The barium self-interstitial (Ba_i) in monoclinic BaHfO8P2 (C2/m) was studied in r2SCAN with HSE06 band edges (remark: further charges may be stable), where its zero-phonon line for hole capture in charge state +1 equals 5.37 eV, its relaxation energy for hole capture in charge state +1 equals 1.38 eV, its avg. phonon energy (h⁺ capture at q = +1) equals 73 meV, its classical barrier for nonradiative hole capture in charge state +1 equals 2.87 eV, its emission maximum assuming radiative hole capture by a center of charge +1 equals 3.98 eV and its PL FWHM (300 K, hole capture, initial charge +1) equals 0.80 eV. Within r2SCAN with HSE06 band edges, copper-site magnesium (MgCu) in tetragonal AlCuHg2S4 (I-4) (Δμ at the growth limit of lowest defect ΔH_f) is found to have a midgap formation energy of -0.08 eV. Within r2SCAN+rVV10, the Ge–In antisite pair in trigonal GeInSe3 (P-31m) (charge: 0) is found to have an antisite pair formation energy (nearby sites) of 1.88 eV. The zinc self-interstitial (Zn_i) in TeZn was studied in HSE06 hybrid DFT, where its (+/2+) charge transition level above the VBM equals 1.12 eV, its (+/2+) charge transition level below the CBM equals 1.20 eV, its (0/+) charge transition level above the VBM equals 1.35 eV and its (0/+) charge transition level below the CBM equals 0.97 eV. Within r2SCAN+rVV10, the (001) face of monoclinic Ba2Se4V (P2_1/m) (top layer Ba, then Se) is found to have an electron work function of 3.1 eV. The (011) face of orthorhombic N3Sc2Zr (Immm) (top layer a half layer of Sc, then N and Sc) was studied in r2SCAN meta-GGA, where its electron work function equals 2.2 eV. Pd migration by the interstitial mechanism in Ge (Fd-3m) (diamond-cubic, charge 0) was studied in HSE06 hybrid DFT, where its 3D migration barrier equals 0.04 eV. Within r2SCAN+rVV10 with HSE06 band edges, Te vacancy in Cd4Te3S (Pmn21) (site 2a at 0 0.16 0.62, in the growth that favours it most) (remark: further charges may be stable) is found to have a formation energy in the +2 charge state with the Fermi level at the valence band maximum of -0.06 eV, a formation energy in the +1 charge state with the Fermi level at the valence band maximum of 1.25 eV and a formation energy in the 0 charge state with the Fermi level at the valence band maximum of 1.68 eV. A neutral oxygen-site vacancy (VO) in orthorhombic LaO12Y7 (I2_12_12_1) (Wyckoff position 8d at (0.15, 0.37, 0.1), in the O-rich limit) was studied in r2SCAN meta-GGA, where its formation energy without structural relaxation equals 7.08 eV and its net moment change equals 0.0 μ_B. Within r2SCAN meta-GGA, the (100) face of Cu3Au-type Pt3Ti (top layer a half layer of Pt, then TiPt) is found to have a change in distance of the outermost Pt atoms from the slab midplane on relaxation of -0.30 Å. Indium-site germanium (GeIn) in rhombohedral GaInO4Zn (R3m) (Δμ at the growth limit of lowest defect ΔH_f) was studied in r2SCAN with HSE06 band edges, where its midgap formation energy equals -0.68 eV. In experiments on SiO2 (amorphous), the ionisation energy is 9.4 eV. The (100) surface of SiO2 (I-43m) (ending in half a plane of O over O, from the bulk band edges) was studied in r2SCAN meta-GGA, where its ionisation energy equals 10.0 eV. The (001) surface of In4GeSb2Te (I-42m) (ending in half a plane of In over 2 Sb, from the bulk band edges) was studied in r2SCAN+rVV10, where its ionisation energy equals 4.5 eV. Within r2SCAN with HSE06 band edges, scandium-site zirconium (ZrSc) in orthorhombic CuS3ScSr (Cmcm) (remark: further charges may be stable) is found to have a PL FWHM (300 K, hole capture, initial charge 0) of 0.32 eV. The (01-15) face of delafossite AgO2Sc (R-3m) (top layer a half layer of Ag, then O) was studied in r2SCAN meta-GGA, where its energy separation of unfilled surface states below the conduction-band bottom equals 0.47 eV and its direction-averaged surface stress (tensile positive) equals 0.5 N/m. Within r2SCAN meta-GGA, the (101) face of orthorhombic CuRhS4Si (Imma) (top layer Cu, then 3 S, from the bulk band edges) is found to have an ionisation energy of 6.2 eV.